DFT results

| formula | symmetry | system | method | result |
|---|---|---|---|---|
| Ga2F3 | C2/m | at 8 GPa | PBEsol | calculated direct gap E_g,dir 2.704 eV |
| C10H6Cl2N2S2 | P-1 | at 1 GPa | LDA | calculated direct gap E_g,dir 2.424 eV |
| Sn2ZrS6 | - | sheet | r2SCAN | calculated direct gap E_g,dir 1.751 eV |
| TlSbTe2 | R3m | - | HSE06 | calculated direct gap E_g,dir 0.605 eV |
| Ba3WO6 | Fm-3m | at 5 GPa | PBEsol | calculated direct gap E_g,dir 2.643 eV |
| Mg4Zn4S7Se | P3m1 | -1.5% biaxial strain in the (10-10) plane | r2SCAN | calculated direct gap E_g,dir 2.626 eV |
| HfZr3TiO10 | R3m | - | HSE06 | calculated direct gap E_g,dir 3.689 eV |
| Ca2GeP2 | Cmc2_1 | - | HSE06 | calculated direct gap E_g,dir 1.152 eV |
| Zn2SnGeN4 | Pmn2_1 | - | HSE06 | calculated direct gap E_g,dir 2.014 eV |
| ZrSe3 | Cmcm | - | optB88-vdW | calculated direct gap E_g,dir 0.699 eV |
| Bi6S2Te7 | C2/m | -3% biaxial strain in the (100) plane | rev-vdW-DF2 | calculated direct gap E_g,dir 0.450 eV |
| In4Al2NAs5 | P3m1 | at 4.5 GPa | revM06 | calculated direct gap E_g,dir 1.364 eV |
| Ti2P2O9 | P2_1/c | -1.6% uniaxial strain along [010] | PBEsol | calculated direct gap E_g,dir 3.180 eV |
| PtZrSe3Te | Pm | +1.5% uniaxial strain along [001], other dimensions held | mTASK | calculated direct gap E_g,dir 0.222 eV |
| Ge4Sn2SeTe5 | P3m1 | - | HSE06 | calculated direct gap E_g,dir 0.634 eV; hole conductivity effective mass (directional harmonic mean) 0.370 m_0 |
| BaGa2B2O7 | Cmcm | -4.5% biaxial strain in the (001) plane | RS-DDH | calculated direct gap E_g,dir 7.356 eV |